DFT results

## lithium vanadium fluoride LiVF5 in C2/c
r²SCAN+U results
heat of formation: -3.1 eV atom⁻¹

## rubidium strontium fluoride RbSrF3 in R3c
r²SCAN+rVV10 results
heat of formation: -3.7 eV atom⁻¹